formula, space group, method, remark, electron effective mass [m_0]
monoclinic Rb₄PdPtC₄, C2/m, DFT (PBEsol), doubtful, 0.35